Calculated properties

Li6NBi (space group P-6m2) was studied in DFT (PBEsol), where its formation energy equals -0.25 eV atom⁻¹.
ZrWN2 (space group P-6m2) was studied in WC, where its formation energy equals -1.12 eV atom⁻¹.